Formula  Case  Method  Remark  Result
CH₃NC(CH₂)NCH₃ on the Si-terminated (111) surface of NiSi₂  -  rev-vdW-DF2  this method missed its lab check  formation energy (against CH4(g), NH3(g) and H2(g)) 3.53 eV
HfO₂/Si(001) interface with a nearby oxygen vacancy  0.3 Å into the amorphous HfO2 from interface 1, the upper (001) face of Si against HfO2, at a site bonded to 1 Hf + 2 Si, Fermi level at the VBM of Si, against O2 molecules  HISS  one site in one model; not checked against measurements  formation energy (charge +1) 5.46 eV
Cl on O's site in amorphous In-Ga-Zn oxide (In:Ga:Zn = 4:2:3)  at an O site originally bonded to Zn at 2.08 Å, In at 2.11 Å, In at 2.18 Å, In at 2.21 Å, Fermi level at the conduction band minimum, against ½Cl2 and ½O2  r²SCAN  a learned potential made the glass; not checked against measurements; one site in one model; in a larger cell the conduction band may take its electrons  formation energy (charge -1) 4.11 eV
NH adsorbed on the Hf/N-terminated HfN(100) surface  -  optB88-vdW//rev-vdW-DF2  the same calculation in rev-vdW-DF2 missed its lab check; the program warned about an electronic state  formation energy (against NH3(g) and H2(g)) -0.34 eV
N_O in amorphous Ga-Zn oxide (Ga:Zn = 1:1)  site: O, original coordination: 2 Ga (1.83, 1.88 Å) + 1 Zn (1.99 Å), Fermi level: CBM, reference states: ½N₂ and ½O₂  HISS  a learned potential made the glass; not checked against measurements, and a related check on crystals missed; one site in one model  formation energy (charge +1) 6.48 eV; formation energy (charge -1) 3.02 eV
CH₃CHCH adsorbed on the Co/Si-terminated CoSi(100) surface  -  r²SCAN+rVV10//rev-vdW-DF2  the same calculation in rev-vdW-DF2 missed its lab check; the slab's lower magnetic state isn't used  formation energy (against CH4(g) and H2(g)) 2.04 eV
interstitial Cl in amorphous In-Zn oxide (In:Zn = 1:1)  at a site where it rests at charge -1 as a chloride ion, with Cl bonded to Zn at 2.33 Å, Zn at 2.48 Å, Zn at 2.48 Å, In at 2.90 Å, Fermi level at the conduction band minimum, against ½Cl2  HSE06 (relaxed in HSE06)  a learned potential made the glass; not checked against measurements; one site in one model; includes a lasting rearrangement of the glass  formation energy (charge -1) -0.06 eV
interstitial C near the interface of SiO2 on the polar faces of 4H-SiC  2.1 Å into the amorphous SiO2 from interface 1, the Si face, (0001), of 4H-SiC against SiO2, bonded to 1 O at charge +2, bonded to 1 H + 1 O + 1 Si at charge -1, Fermi level at the VBM of 4H-SiC, against graphite  HISS  one site in one model; probably a metastable form; the defect moves or rebonds away from this site; not checked against measurements  formation energy (charge +1) 2.13 eV